Calculated properties

compound  space group  case  method  result
Si$_3$Zr$_5$  Fmmm, orthorhombic  substitutional germanium on the silicon site (GeSi) (9-fold site), 1/12 substitution  r2SCAN+D3(BJ)-ATM+SOC  density of states within about 0.4 eV of the Fermi level 0.875 states/eV per atom
La$_5$NbO$_{12}$Ta  C2, monoclinic  -  MACE-MPA-0 (machine-learned potential)  formation energy -3.45 eV/atom
AgGa$_4$Ir$_3$Sr$_2$  P-4m2, tetragonal  neutral vacancy on the iridium sublattice (VIr) (4-fold site), relative to the pure elements, supercell of 30 atoms  MACE-MPA-0 (machine-learned potential)  formation energy 0.72 eV
beta-CuPd  -  substitutional beryllium on the copper site (BeCu), 1/16 substitution  r2SCAN  density of states within about 0.4 eV of the Fermi level 0.755 states/eV per atom
Am4As3P  Pm-3m  -  PBEsol  formation energy -1.19 eV/atom
ordered ZrSnS$_{3.5}$Se$_{0.5}$  P3m1, trigonal  substitutional bromine on the sulfur site (BrS) (site 5 of 7), Br doping level: 3.57%  HISS  calculated widest gap near the Fermi level 1.258 eV; calculated gap between filled and empty levels 0.000 eV
BiMgPt$_6$  P4/mmm, tetragonal  neutral vacancy on the magnesium sublattice (VMg), calculated in a cell of 32 atoms  r2SCAN  density of states within about 0.4 eV of the Fermi level 0.571 states/eV per atom
(10-10) AgSe$_2$Y surface  P-3m1, trigonal  slab thickness = 13.9 Å  optB86b-vdW  ionization energy 5.32 eV